Calculations on MnNi2Cu2 (I4/mmm) with PBE yield a calculated band gap of 0.0 eV.
Calculations on CrVO4-type PVO₄ (#63) (under uniaxial strain of -1.2% in the [100] direction) with PBEsol (remark: not the ground state) yield a calculated band gap of 0.0 eV.